Calculated properties

## MoF5* on Si-terminated tetragonal MoSi2(112) precovered with 16.9 Si*/nm², cell cross-section 1.24 nm^2
rev-vdW-DF2 results
remark: the surface itself rearranges; the layer rearranges into a lower form than its reference; an adsorbed state may be short-lived; a ligand has nearly left the adsorbed molecule; the layer has a lower arrangement that the search missed
nearest-neighbour Mo_ads–Si_surf distance: 2.53 Å
nearest-neighbour F_ads–Si_surf distance: 1.69 Å
longest molybdenum-fluorine bond length in the adsorbate: 2.48 Å